| Formula | Space group | Case | Method | Result |
|---|---|---|---|---|
| InGaAs2 | No. 115 | on the lattice of InGaSb2 | DFT (PBE) | mean distance to the closest neighbouring atom 2.755 Å; average nearest-neighbor distance at the 4-coordinate As site 2.785 Å |
| TiMo2Si6 | C222 | +3% shear strain between [010] and [001] | DFT (PBEsol) | mean distance to the closest neighbouring atom 2.510 Å; minimum first-shell coordination distance d_min of Mo 2.531 Å; largest Mo–ligand distance in the first coordination shell 2.724 Å |
| RuP2 | No. 58 | on the lattice of RuAs2 | DFT (PBE) | mean distance to the closest neighbouring atom 2.448 Å; average nearest-neighbor distance at the 4-coordinate P site 2.481 Å |
| Mo3Ni | No. 221 | on the lattice of Fe3Ni | DFT (PBEsol) | mean distance to the closest neighbouring atom 2.461 Å; average nearest-neighbor distance at the 12-coordinate Mo site 2.461 Å |
| TaTeSe | - | two-dimensional structure | r2SCAN meta-GGA | mean distance to the closest neighbouring atom 2.665 Å; vertical distance between the top and bottom atoms 3.812 Å; length of lattice vector a 3.584 Å; unit-cell edge length b 6.192 Å; average nearest-neighbor distance at the 6-coordinate Ta site 2.703 Å |
| MgZn3O4 | No. 6 | +2.25% shear strain between [001] and [100] | DFT (PBEsol) | mean distance to the closest neighbouring atom 1.971 Å; minimum first-shell coordination distance d_min of O 1.960 Å; largest O–ligand distance in the first coordination shell 1.992 Å |
| HfZrO4 | No. 115 | +1% biaxial strain in the (110) plane, other dimensions held | DFT (PBE) | mean distance to the closest neighbouring atom 2.078 Å; minimum first-shell coordination distance d_min of O 2.077 Å; largest O–ligand distance in the first coordination shell 2.078 Å |
| ZrTiTa4Si12 | No. 3 | on the lattice of ZrTiV4Si12 | r2SCAN meta-GGA | mean distance to the closest neighbouring atom 2.496 Å; average nearest-neighbor distance at the 10-coordinate Ta site 2.634 Å |